Calculated properties

r2SCAN meta-GGA predicts that Np<sub>2</sub>Se (P-3m1, no. 164) has a ΔE<sub>f</sub> of -1.05 eV atom⁻¹.